First-principles data

compound; symmetry; case; functional; remark; result
CsCl-type LaMg; -; -; PBE; -; "D(E) averaged from about 0.2 eV below to about 0.2 eV above EF 1.049 states/eV per atom; average electron speed at the Fermi level 3.441 10⁵ m/s"
W3MoSe8; Pmm2; +3% uniaxial strain along [010]; PBE+D3(BJ); -; "cell length a 3.276 Å; unit cell dimension b 13.16 Å; c 5.675 Å; volumetric mass density 8.684 g cm⁻³; mean NN distance 2.536 Å; minimum first-shell distance around W 2.532 Å"
Rb3Ge3Br2ClI6; #8; +0.75% biaxial strain in the (001) plane; PBEsol; -; "hole eff. mass (directional harmonic avg.) 0.068 m_e; E(ε) − E(0) 0.246 meV atom⁻¹; average in-plane stress (tensile positive) 0.169 GPa"
Li2CaSiO4; I-42m; at 7.5 GPa; PBEsol; -; effective mass of electrons 0.51 m_e
SnHfO4; #65; -; PBEsol; -; wavenumber of the lowest-lying optical phonon at the Brillouin zone centre (negative if imaginary) 118.0 cm^-1
Cr2Nb4C3; #164; on the lattice of Ta2Nb4C3; PBE; -; "mean NN distance 2.142 Å; average Cr-site bond length (3 nearest neighbors) 2.049 Å"
In2AsN; #115; -1% biaxial strain in the (001) plane; r2SCAN; -; "E(ε) − E(0) 1.513 meV atom⁻¹; average in-plane stress (tensile positive) -0.991 GPa"
rocksalt SrTe; -; -1.2% biaxial strain in the (111) plane; PBEsol; without LO-TO splitting; highest-frequency Γ mode without LO–TO splitting 124 cm^-1